crystal & space group & functional & ΔH$_f$ [eV/atom] \\
\hline
HgNi2TeO6 & R3 & r²SCAN+U & -1.07 \\
Cs$_2$SrZn$_2$S$_4$ & C2/m & r²SCAN+rVV10 & -1.49 \\
Fr$_2$CdH$_4$ & Pnma & r²SCAN & -0.22 \\
C$_7$H$_{11}$MnN$_5$O$_7$ & P$\bar{1}$ & r²SCAN+rVV10 & -0.68 \\
Ra$_2$La$_4$CuPtO$_{10}$ & Cmmm & r²SCAN & -2.86 \\
La$_3$In$_3$Al & C2/m & r²SCAN & -0.62 \\
SrAgScTe$_2$Se & Cmcm & r²SCAN+rVV10 & -1.39 \\
NiIrCuSn & F$\bar{4}$3m & r²SCAN & -0.05 \\
Zr$_7$N$_8$ & P$\bar{1}$ & r²SCAN & -1.89 \\
La$_2$Ni$_2$Sb & P4/mbm & r²SCAN & -0.63 \\
C15H15N3S & P-1 & r²SCAN+rVV10 & -0.01 \\
Ca$_2$V(HPO$_4$)$_2$(PO$_4$)·H$_2$O & C2/c & r²SCAN+U & -2.45 \\
La2Ag & P4/mmm & r²SCAN & -0.17 \\
BaTeSe$_2$ & C222 & r²SCAN+rVV10 & -1.13 \\
Cs$_2$SnP$_2$Se$_6$ & P2$_1$/c & r²SCAN+rVV10 & -0.72 \\
ZrAgGa & P$\bar{6}$2m & r²SCAN & -0.41 \\
NaInNpCl$_6$ & P$\bar{3}$1c & r²SCAN+U & -1.86 \\
HfV(PO$_4$)$_3$ & R3c & r²SCAN & -2.65 \\
C16H20Mo6N6O22Zn & P-1 & r²SCAN+rVV10 & -0.89 \\
RhGa$_2$Ge & Cmcm & r²SCAN & -0.30 \\
LiPrSn & P6$_3$mc & r²SCAN & -0.77 \\
PbPd(IO3)4 & P1 & r²SCAN & -0.45 \\
C13H12O2 & P-1 & r²SCAN+rVV10 & -0.14 \\
C₆H₄LiNO₃ & C2/c & r²SCAN+rVV10 & -0.47 \\
CaHg4F12 & I4/mmm & r²SCAN & -1.85 \\
VCr2Ga & Ama2 & r²SCAN & -0.09 \\
MoNiB & Pnma & r²SCAN & -0.40 \\
TiNbGe & P4/nmm & r²SCAN & -0.56 \\
Tl$_3$Sm$_3$NpS$_8$ & R$\bar{3}$m & r²SCAN+rVV10 & -1.72 \\
manganese(III) metaphosphate & Cc & r²SCAN+U & -2.32 \\
PtS$_2$Cl$_8$ & P2$_1$/c & r²SCAN+rVV10 & -0.52 \\
NbNi8RhAl2 & P4/mmm & r²SCAN & -0.41 \\